First-principles data

Compound & Space group & Case & Theory & Remark & Result & lab value \\
\hline
PbSi2CGe2 & P3m1 & (11-20) biaxial strain, ε = +2% & mBEEF & - & density of states within about 0.2 eV of the Fermi energy 0.043 states/eV per atom; energy difference ΔE with respect to the unstrained lattice 8.387 meV/atom; avg. in-plane stress (+ = tension) 3.525 GPa & - \\
MgSeO4 & I-4 & -1.5% biaxial strain in the (001) plane & DFT (r2SCAN) & - & low-frequency dielectric constant 3.6 & - \\
CsCaSbBr6 & P312 & - & DFT-PBEsol & - & CBM effective mass 1.10 m_e & - \\
Ba5Sb2OS & P4/mmm & - & AM05 & - & Debye temperature Θ_D from the average sound velocity 211.2 K & - \\
AuSb & I4/mmm & - & PET-MAD-S 1.6 (machine-learned potential) & - & average volume per atom 23.5 Å^3/atom & - \\
Mn3Co5RuBi3 & Imm2 & - & DFT (r2SCAN) & - & average volume per atom 14.7 Å^3/atom & - \\
HfAu2In & P4/mmm & - & DFT-PBEsol & without LO-TO splitting & highest phonon wavenumber at q = 0 (without LO–TO splitting) 137 cm^-1 & - \\
CoAl7 & P2/m & - & hybrid DFT (HSE06) & without LO-TO splitting & highest phonon wavenumber at q = 0 (without LO–TO splitting) 417 cm^-1 & - \\
Ba2Mg & I4/mmm & on the lattice of Ba2Al & hybrid DFT (HSE06) & without LO-TO splitting & highest phonon wavenumber at q = 0 (without LO–TO splitting) 172 cm^-1 & - \\
CdHgSe2 & P-4m2 & pressurized to 8 GPa & DFT (r2SCAN) & - & calculated bandgap energy 0.33 eV & - \\
CsSnI3 & I4/mcm & - & PBEsol0 & - & calculated direct gap E_g,dir 1.253 eV & - \\
AlBN2 & R3m & pressurized to 6 GPa & DFT (LDA) & - & average volume per atom 7.8 Å^3/atom & - \\
Nb3Au2 & I4/mmm & ε_[100] = +3%, uniaxial & BLYP & - & calculated bandgap energy 0.00 eV & - \\
L12 Fe3Ge & - & - & hybrid DFT (HSE06) & - & magnetic moment per atom 2.13 μ_B/atom & saturation moment per atom = 1.65 μB (cubic L1_2 (ε1), 0 K) \\
YScCu2O2Te2 & P4mm & - & MACE-MPA-0 (machine-learned potential) & - & lowest zone-center optical phonon frequency (negative if imaginary) 37.76 cm^-1 & - \\
L12 ZnPt3 & Pm-3m & on the lattice of CoPt3 & SevenNet-0 (machine-learned potential) & - & lowest zone-center optical phonon frequency (negative if imaginary) 93.87 cm^-1 & - \\
Au2Al2SSe3 & C2 & - & DFT-PBEsol & without LO-TO splitting & highest phonon wavenumber at q = 0 (without LO–TO splitting) 379 cm^-1 & - \\
CuNiO2 & C2/m & - & HSE03 & doubtful: it relaxed to a cell whose proportions differ from the given one's by over 8% & magnetic moment per atom 0.25 μ_B/atom & - \\
Mo3W & Pm-3n & lattice fixed to that of Ta3W & HSEsol+SOC & doubtful & density of states within about 0.2 eV of the Fermi energy 0.378 states/eV per atom & - \\
TiCuAl2 & Fm-3m & - & DFT-PBEsol & - & lowest zone-center optical phonon frequency (negative if imaginary) 158.5 cm^-1 & - \\
RbLiBr2 & R-3m & - & r2SCAN0+SOC & - & calculated bandgap energy 6.23 eV & - \\
MgSnO3 & P21/m & +3% biaxial strain in the (001) plane, other dimensions held & SOGGA11-X & - & calculated bandgap energy 5.22 eV & MgSnO3 (phase not stated): optical gap = 3.38 eV (film, direct allowed, spray-deposited from 1:1 Mg:Sn solution, annealed at 500 C, Tauc plot) \\
MnCuPtAu & Pmmm & - & OFR2 & - & density of states within about 0.4 eV of the Fermi energy 0.268 states/eV per atom; maximum local spin moment 4.023 μ_B & - \\
GaAsSiS & P3m1 & - & HLE16 & - & calculated bandgap energy 1.90 eV & - \\